Simulation summary

| compound | symmetry | functional | result |
|---|---|---|---|
| Nb3Ru | Fm-3m | r2SCAN | average Bader charge of Nb 0.49 e; average Bader charge of Ru -1.46 e |
| Cu6MgOF11 | #1 | r2SCAN+U | average Bader charge of Cu 1.28 e; average Bader charge of Mg 1.79 e; average Bader charge of O -1.02 e; average Bader charge of F -0.77 e |